Simulation summary

HSEsol+SOC run on monoclinic Sb2Sc2Se3Te3 (No. 8) finished: computed band gap = 0.71 eV
DFT (r2SCAN) run on orthorhombic iron arsenide Fe5As(010) surface (No. 65), d_slab = 11.8 Å (remark: doubtful) finished: surface energy = 2.69 J/m²
DFT (r2SCAN) run on monoclinic Al3As2Sb (No. 6), neutral arsenic vacancy defect (Vac_As) (site 3 of 4), 48-atom simulation cell finished: net spin moment of the cell = 1 μB, largest spin moment on one atom = 0.182 μB
DFT (r2SCAN) run on tetragonal Na3SbS4 (P-421c), (100) surface, 10.6 Å film finished: computed smallest direct gap = 2.600 eV
MACE-MPA-0 (machine-learned potential) run on Sc4O5 (I4/m) finished: volume = 12.1 Å³ per atom
hybrid DFT (HSE06) run on orthorhombic perovskite GaLaO3, substitutional copper on the gallium site (Cu_Ga), 1 of 8 replaced finished: computed widest gap near the Fermi level = 2.689 eV, computed gap between filled and empty levels = 2.581 eV, net spin moment of the cell = 2 μB, largest spin moment on one atom = 1.092 μB; vs measured: undoped GaLaO3 (orthorhombic perovskite, Pnma): band gap 4.4 eV
SevenNet-0 (machine-learned potential) run on LaYAgAl (P4mm) finished: elastic constant C44 = 15.44 GPa, Poisson's ratio (Hill average) = 0.394, longitudinal speed of sound in a polycrystal = 3.370 km/s, transverse speed of sound in a polycrystal = 1.410 km/s, elastic Debye temperature = 160.2 K
HISS run on tetragonal RuFe2Al3 intermetallic (No. 123) finished: density of states within about 0.2 eV of the Fermi level = 0.258 states/eV per atom, spin polarisation near the Fermi level = -9.40 %, largest spin moment on one atom = 2.635 μB
DFT-PBEsol run on tetragonal Fe5Co3PdNi intermetallic (No. 99) finished: lowest optical phonon at the zone centre (negative if imaginary) = 73.08 cm⁻¹
DFT (r2SCAN) run on monoclinic Pd4Au2Cu5 intermetallic (No. 12), (100)-oriented surface, d_slab = 6.4 Å finished: surface energy = 1.68 J/m²
DFT-PBEsol run on Li3BrI2 (Imm2) finished: elastic Debye temperature = 136.7 K
hybrid DFT (HSE06) run on LiBiF4 (I41/a), (101) surface, 4.8 Å film finished: electron affinity = 1.59 eV